Computed values

| compound | symmetry | functional | remark | formation energy [eV/atom] |
|---|---|---|---|---|
| KAlTe₂ | Immm | AM05 | doubtful: it includes the strain energy of another functional's geometry | -0.7 |
| Y2Sc3Ga2N7 | I4mm | hybrid DFT (HSE06) | doubtful: it includes the strain energy of another functional's geometry | -1.4 |
| ZrAgGe | I4/mmm | hybrid DFT (HSE06) | doubtful: it includes the strain energy of another functional's geometry | -0.5 |
| Ta₄Mn | I4/m | MACE-MPA-0 (machine-learned potential) | - | -0.1 |
| LuCu2Al3 | P6/mmm | rMS-RPBEl | doubtful: it includes the strain energy of another functional's geometry | -0.4 |
| CdPb₃S₃Se | Pmmm | PET-MAD-S 1.6 (machine-learned potential) | - | -0.7 |
| Ag₃BrI₂ | Imm2 | DFT (LDA) | doubtful: it includes the strain energy of another functional's geometry | -0.4 |
| CuBGe4N4 | P-43m | DFT-PBEsol | doubtful: two programs disagree under PBEsol | 1.4 |
| YAu₄Ga | Cmmm | DFT (r2SCAN) | - | -0.5 |
| Li3GaH6 | C2/m | DFT (r2SCAN) | - | -0.2 |
| Ga3Al2N4P | R3m | PET-OMAD-S (machine-learned potential) | - | -0.7 |
| HfTiZr₄Si₄ | P4/m | PET-OMat-S (machine-learned potential) | - | -0.9 |